Simulation summary

MACE-MPA-0+D3(BJ) (machine-learned potential) gives WMoSe2Te2 (P-6m2) (+1% biaxial strain in the (0001) plane) a strain energy E_s of 2.168 meV/atom and a mean in-plane stress (negative in compression) of 1.557 GPa.

PBE predicts that CuSbTe2 (R3m) (at 6 GPa) has a density of states N(E) averaged over approximately E_F ± 0.2 eV of 0.536 states/eV per atom and an average Fermi velocity of 6.896 10⁵ m/s.